Computed values

## In2BAl2N5 (R3m)
LDA results
electron effective mass: 0.22 m_0

## tetragonal NaCuVN2 (P-4m2)
PET-OMat-S (machine-learned potential) results
average volume per atom: 13.7 A^3/atom